Simulation summary

triclinic (As4S5)(S8)3 (P1) | r²SCAN+D4 | magnetic moment: 0.0 Bohr magnetons per atom
monoclinic Lu2Ge2O7 (C2/m) | r²SCAN+U | computed smallest direct gap: 4.51 eV
SrLaO(OH)Se (R-3m) | QSGW with the vertex | vertex-corrected QSGW band gap: 4.25 eV | minimum vertical gap Eg,dir at the vertex-corrected QSGW level: 4.25 eV
monoclinic Ca2PaN3 (C2/c) | r²SCAN | modulus of rigidity: 76 GPa | Young's modulus E: 192 GPa
hexagonal PbHf3N2 (P63/mmc) | r²SCAN | formation energy: -1.3 eV per atom
triclinic Hg11RuTe4S8 (P1) | r²SCAN+rVV10 | mean atomic volume: 28 A^3/atom
trigonal Th2CuGa2Si3(0001) surface (P3m1) | r²SCAN (remark: on the second side of (0001), next to Ga and Si) | r2SCAN energy of H2 fragments coadsorbed on neighboring sites: 0.07 eV
orthorhombic Rh4SnBi (Pmn21) | r²SCAN+rVV10 | formation energy: -0.2 eV per atom
triclinic NaNbO3 (P-1) | r²SCAN | ρ: 3.59 g/cm3 | energy above the lowest-energy combination of other phases: 52 meV atom⁻¹ | cohesive energy: 5.90 eV per atom; vs lab value: NaNbO3 (Pbcm): density 4.57 g/cm³ (theoretical (X-ray) density)
orthorhombic SiSe2(110) surface (Ibam) | r²SCAN | E_surf: 0.0 J m⁻²
hexagonal LiTi2SiO2(0001) surface (P63/mmc) | r²SCAN | work function φ: 1.5 eV
monoclinic YMnFeO4 (P2/m) | r²SCAN | formation energy: -2.5 eV per atom
beta-K2Te2 (P63/mmc) | r²SCAN+rVV10 | formation energy: -1.0 eV per atom
triclinic Mg15BeSnSi15As24P8 (P1) | r²SCANh | computed VBM–CBM gap: 2.0 eV
trigonal Hf2Zr3N6 (P-3m1) | r²SCAN | magnetic moment: 0.0 Bohr magnetons per atom
tetragonal Hf2ZnBi2 (I4/mmm) | r²SCAN+rVV10 | formation energy: -0.1 eV per atom
Sc5Ti4Pt18 (F-43m) | r²SCAN | ρ: 15.12 g/cm3 | energy above the lowest-energy combination of other phases: 149 meV atom⁻¹ | cohesive energy: 6.18 eV per atom | DOS at the Fermi level: 0.69 per eV per atom
rhombohedral Zr4W3Re5(02-21) surface (R-3m) | r²SCAN | E_surf: 3.1 J m⁻²
tetragonal PdSe (P42/m) | HSE06 | computed smallest direct gap: 0.71 eV | ρ: 7.75 g/cm3; vs lab value: density 7.8 g/cm³
Co24TaSe50 (P-3m1) | r²SCAN+rVV10 | magnetic moment: 0.0 Bohr magnetons per atom
rhombohedral CaInGe2Te4 (R-3m) | r²SCAN | incompressibility: 47 GPa
orthorhombic SnO2 (Pnma) | r²SCAN | formation energy: -1.8 eV per atom; vs lab value: SnO2 (tetragonal, P42/mnm): formation enthalpy -581 kJ/mol, or -2.01 eV/atom (293 K)
cubic LiTiZn2 (Fm-3m) | r²SCAN | modulus of rigidity: 43 GPa | Young's modulus E: 109 GPa
orthorhombic KLiO(100) surface (Cmce) | HSE06, as a correction to r²SCAN | HSE06 ionisation potential (IP) for the lowest-energy facet: 2.37 eV | electron affinity χ calculated with HSE06: -1.63 eV